Calculated properties

PBEsol predicts that hexagonal Ga2 Pt1 Rh1 Ti2 in P-6m2 (+1.6% biaxial strain in the (0001) plane) has a mean density of states in a window of roughly ±0.2 eV centred on E$_{F}$ of 0.503 states/eV per atom, a strain energy of 7.740 meV per atom and an average of the two in-plane principal stresses (tension taken as positive) of 5.417 GPa.

HSE06 gives Be2TeO in Cmmm a median optical excitation energy of 6.720 eV.